Simulation summary

amorphous InGaZnO4 of low density (4.75 g/cm³), Ga atom (neighbours O at 1.82, 1.83 and 1.85 Å; H at 1.62 Å; nearest metal Zn at 3.16 Å; 1.62 Å from the defect) at an O vacancy holding one H (charge -1; as H on metal; the missing O was bonded to 2 In and 1 Ga; nearest metals Ga at 1.7 Å, In at 1.9 Å, Ga at 3.3 Å, Zn at 3.6 Å and In at 3.7 Å) by LAK on r2SCAN geometries (remark: such values missed their lab check; a learned potential made the glass; it may ionize in a larger cell; metals trap two of the electrons, and in HSE06 such forms are almost never as stable as charge +1) -> nuclear quadrupole coupling constant C_Q of ⁷¹Ga 7.8 MHz, quadrupolar asymmetry parameter ηQ 0.16